1. a-SiO2 surface, OH coverage 4.1 nm⁻², reaction O-H* + Si2Cl6 → O-Si(SiCl3)Cl2* + HCl (first ligand exchange; SiCl3 = trichlorosilyl), lateral cell area of 1.45 nm²: RPBE//r²SCAN+rVV10 (remark: r2SCAN+rVV10 missed its lab check on barriers; one patch of a glass that a learned potential made) activation energy from the adsorbed state 0.97 eV, energy of the transition state above the separated reactants 1.44 eV, reverse activation energy from the adsorbed products 1.19 eV, overall energy barrier including desorption (largest rise from any state to a later one) 1.53 eV
2. otherwise H-covered Si(001)-2×1 with rebonded SB steps, reaction Br* + H* → HBr(g) (recombinative desorption) at two neighbouring rebonded atoms at a step's foot (Si-Br and Si-H), 4.73 nm² cell: r²SCAN+rVV10 (remark: this method missed its lab check on barriers; no saddle was found) activation energy E_a 3.25 eV